Simulation summary

Within r2SCAN+SOC, TiAuAl (P63/mmc) (+1.5% biaxial strain in the (10-10) plane) is found to have a DOS near E_F (about ±0.2 eV) of 0.878 states/eV per atom, an E_strain of 5.418 meV atom⁻¹ and a direction-averaged in-plane stress σ_ip (positive for tension) of 3.523 GPa.

CuUP2 (I4/mmm) was studied in HSE06, where its DOS near E_F (about ±0.2 eV) equals 0.257 states/eV per atom, its spin polarization near E_F equals 36.99 % and its maximum site-projected spin moment equals 1.799 μB.

IrPtNiSi3 (Pmm2) (on the lattice of CoPtNiSi3) was studied in PBEsol, where its DOS near E_F (about ±0.2 eV) equals 0.462 states/eV per atom.

β-molybdenum digermanide (I4/mmm) (+0.8% [110] uniaxial strain) was studied in TM, where its DOS near E_F (about ±0.2 eV) equals 0.201 states/eV per atom, its average Fermi velocity equals 4.151 10⁵ m/s, its E_strain equals 0.838 meV atom⁻¹ and its stress along the uniaxial loading direction (positive for tension) equals 2.403 GPa.

Within LDA, WZn7 (Fm-3m) is found to have a DOS near E_F (about ±0.2 eV) of 0.257 states/eV per atom, a Hill shear modulus of 58.41 GPa, a Young's modulus E in the Hill approximation of 153.8 GPa, an elastic stiffness coefficient c11 of 187.0 GPa, an elastic stiffness coefficient c12 of 115.8 GPa and an elastic stiffness coefficient c44 of 81.40 GPa.

Within PBEsol, Mn3Si (Fm-3m) (+0.5% biaxial strain in the (001) plane) (remark: doubtful) is found to have a DOS near E_F (about ±0.2 eV) of 0.975 states/eV per atom, an average Fermi velocity of 1.792 10⁵ m/s, a spin polarization near E_F of 74.58 %, a maximum site-projected spin moment of 2.264 μB, a magnetocrystalline anisotropy energy (positive for an easy axis) of -0.002 meV atom⁻¹ and a magneto-crystalline anisotropy energy (MAE) per volume (positive values favour an easy axis) of -0.034 MJ/m³. As measured, unstrained Mn3Si (D0_3, Fm-3m) has an ordered moment of 0.19 μB (for Mn, 4.2 K, B/D sites).

Within vdW-DF, B3N2As (Fmm2) is found to have a DOS near E_F (about ±0.2 eV) of 0.098 states/eV per atom.

Ni2Pd2CoFe5 (P4/mmm) was studied in PBEsol, where its DOS near E_F (about ±0.2 eV) equals 0.870 states/eV per atom, its spin polarization near E_F equals -59.49 % and its maximum site-projected spin moment equals 2.883 μB.

NiPdYBaO5 (P4mm) (at p = 2.5 GPa) was studied in LDA, where its DOS near E_F (about ±0.2 eV) equals 0.281 states/eV per atom.

Within r2SCAN, U3Si (Pm-3m) is found to have a DOS near E_F (about ±0.2 eV) of 1.822 states/eV per atom and an average Fermi velocity of 2.023 10⁵ m/s.

diiron silicide (P-62m) was studied in r2SCAN, where its DOS near E_F (about ±0.2 eV) equals 0.402 states/eV per atom, its spin polarization near E_F equals -66.42 % and its maximum site-projected spin moment equals 2.546 μB.

Ti2Se3 (R-3m) was studied in HSE06, where its DOS near E_F (about ±0.2 eV) equals 0.435 states/eV per atom.

Within PBEsol, GdCd2 (Fd-3m) (at the lattice parameters of Mg2Gd) is found to have a DOS near E_F (about ±0.2 eV) of 1.505 states/eV per atom, a spin polarization near E_F of -11.99 % and a maximum site-projected spin moment of 6.887 μB.

Within SG4, Sn4Ni3 (C2/m) (-3.6% axial strain along [100] at fixed cross-section) (remark: doubtful: the average over energy may be far from the value at the Fermi level itself, and can even change the other way) is found to have a DOS near E_F (about ±0.2 eV) of 0.397 states/eV per atom.

Within GFN1-xTB (tight binding), 1T-niobium(IV) selenide (+2.4% [11-20] uniaxial strain) is found to have a DOS near E_F (about ±0.2 eV) of 1.233 states/eV per atom, an average Fermi velocity of 1.973 10⁵ m/s, an E_strain of 1.979 meV atom⁻¹ and a stress along the uniaxial loading direction (positive for tension) of 1.446 GPa.

Within PBEsol+SOC, awaruite (FeNi3) ((111)-plane biaxial strain: +1.5%) is found to have a DOS near E_F (about ±0.2 eV) of 0.772 states/eV per atom, a maximum site-projected spin moment of 2.883 μB and a magnitude of the largest atomic orbital magnetic moment of 0.058 μB. Measurements on unstrained FeNi3 (Cu3Au type (L1_2), Pm-3m) find an ordered moment of 2.97 μB (for Fe, 298 K, neutron diffraction and magnetization).

Within LDA, Pt3Ir (Pm-3m) (remark: doubtful) is found to have a DOS near E_F (about ±0.2 eV) of 1.506 states/eV per atom and an average Fermi velocity of 3.347 10⁵ m/s.

Within WC, AuBa (Pnma) is found to have a DOS near E_F (about ±0.2 eV) of 0.637 states/eV per atom.

SnAu2Sb (P4/mmm) was studied in PBEsol+D3(BJ), where its DOS near E_F (about ±0.2 eV) equals 0.428 states/eV per atom and its average Fermi velocity equals 11.68 10⁵ m/s.

Within PBEsol, CuHg7 (Fmmm) is found to have a DOS near E_F (about ±0.2 eV) of 0.329 states/eV per atom.

Within LDA, Zr2Zn3Al3 (Pmmm) (-1.5% biaxial strain in the (100) plane) is found to have a DOS near E_F (about ±0.2 eV) of 0.296 states/eV per atom.

Co2Ta (Fd-3m) ((001)-plane biaxial strain: -1.5%) was studied in r2SCAN, where its DOS near E_F (about ±0.2 eV) equals 0.784 states/eV per atom, its spin polarization near E_F equals 22.57 % and its maximum site-projected spin moment equals 1.495 μB.

AgPt2PdO6 (Cmmm) ((001)-plane biaxial strain: +2.4%) was studied in SOGGA, where its DOS near E_F (about ±0.2 eV) equals 0.383 states/eV per atom, its E_strain equals 13.20 meV atom⁻¹ and its direction-averaged in-plane stress σ_ip (positive for tension) equals 7.809 GPa.

Sr3ScPt4 (P4/mmm) was studied in PBEsol+SOC (remark: doubtful), where its DOS near E_F (about ±0.2 eV) equals 0.448 states/eV per atom.

Within LDA, Cu2SiSe4 (I-42m) (ε_biax = +2.4% in the (110) plane, all other strains zero) is found to have a DOS near E_F (about ±0.2 eV) of 0.859 states/eV per atom.

GaBa3O (Pm-3m) was studied in SCAN, where its DOS near E_F (about ±0.2 eV) equals 0.929 states/eV per atom.

Within r2SCAN, AgPbBi2Te4 (P2/m) (at 2 GPa) is found to have a DOS near E_F (about ±0.2 eV) of 0.448 states/eV per atom.

Pd4Cu3Sn2 (C2/m) was studied in HISS, where its DOS near E_F (about ±0.2 eV) equals 0.202 states/eV per atom.

Within WC, Ti6O (P-31m) (-1% [0001] uniaxial strain) is found to have a DOS near E_F (about ±0.2 eV) of 0.765 states/eV per atom.

Within rSCAN, B2 RuHf (Pm-3m) is found to have a DOS near E_F (about ±0.2 eV) of 0.201 states/eV per atom and an average Fermi velocity of 7.343 10⁵ m/s.

AlMg2 (P2_1/m) was studied in HSE06, where its DOS near E_F (about ±0.2 eV) equals 0.380 states/eV per atom and its ΔE relative to C2/c equals 9.05 meV atom⁻¹.

Within r2SCAN, SnGe2 (P6_222) is found to have a DOS near E_F (about ±0.2 eV) of 0.451 states/eV per atom.